Calculated properties

Task: estimate the RPBE//rev-vdW-DF2 result for the reaction SiCl2I2* → SiClI2* + Cl* on Si-terminated hexagonal MoSi2(10-11) (remark: not checked against measurements; the surface itself rearranges).
Answer: reaction energy at infinite separation of the adsorbed species -0.50 eV

Q: What does ωB97M-V//ωB97X-D3(BJ) give for the process e⁻ + AsH(NH2) → AsH + NH2⁻ (dissociative attachment, gas phase) (remark: not checked against measurements)?
A: The thermochemical threshold E_th(0 K) is 2.09 eV.

Q: What does r2SCAN + T-matrix and Boltzmann transport give for the point defect O(i) in beta-Si3N4 (direction-averaged, q = -2, n_def = 1e20 cm⁻³, carrier-phonon scattering not included) (remark: this method missed its lab check on dopants that give free carriers; the defect's scattering is probably a little low; this method makes the pure crystal's conductivity far too high; a defect's relative effect may be much too large)?
A: The drop in κ_lat at T = 300 K is 45 %.

Task: estimate the r2SCAN + defect scattering theory result for the point defect Cu(Al) in tetragonal Ru2Al3 (space group I4/mmm, no. 139) (2a sublattice of Al) (remark: not checked against measurements).
Answer: Tr(Δρ_0)/(3c) (c → 0) 29.0 μΩ cm per at.%, a-axis residual resistivity per atomic percent in the dilute limit 22.2 μΩ cm per at.% and residual resistivity increase per at.% of defects along [001], dilute limit 42.7 μΩ cm per at.%

Q: What does CCSD(T)//ωB97X-D3(BJ) give for the gas-phase ion-pair formation e⁻ + IrH2Cl2 → IrHCl2⁺ + H⁻ + e⁻ (remark: not checked against measurements)?
A: The thermochemical threshold E_th(0 K) is 11.74 eV.

Q: What does LAK + Landauer transport give for the asymmetric 61.9° grain boundary (1 -5 5)/(-7 -1 1) (Σ17) in L12 Al3Sc (remark: the same calculation in r2SCAN missed its lab check on pure metals' clean boundaries; may depend on the cell's size; a form of nearly equal energy has another resistance)?
A: The ASR (area-specific resistance) is 1.77 fΩ m², the average reflection probability R for electrons incident from the (1 -5 5) grain is 49.9 %, the average reflection probability R for electrons incident from the (-7 -1 1) grain is 50.6 % and the Landauer conductance divided by cross-sectional area is 0.2836 ×10¹⁵ S/m².

Q: What does r2SCAN+rVV10 give for the reaction AlH3(NMe3) → AlH2(NMe3)* + H* (AlH3(NMe3) = trihydrido(trimethylamine)aluminium) at a full inhibitor layer of aniline (bound by aniline → C6H6N* + ½ H2; 1.9 per nm²) on bare Ru(0001) (1.57 nm² cell) (remark: not checked against measurements)?
A: The saddle-point energy relative to the isolated reactants is -3.59 eV, the ΔE‡ (from the adsorbed state) is 0.19 eV and the E_TS(inhibited) − E_TS(uninhibited), each at its best site is 0.99 eV.

Task: estimate the rev-vdW-DF2 result for the reaction 1/2 [CoCl2]2(g) + 6 SiH2I2(g) → CoSi2(s) + 3 SiI4(g) + SiCl2(g) + 6 H2(g) (remark: this method missed its lab check, putting depositions too far uphill).
Answer: electronic energy of reaction -2.70 eV, ΔG_rxn (200 °C, each gas at 1 bar) -4.08 eV, ΔG_rxn (300 °C, each gas at 1 bar) -4.32 eV and ΔG_rxn (400 °C, each gas at 1 bar) -4.58 eV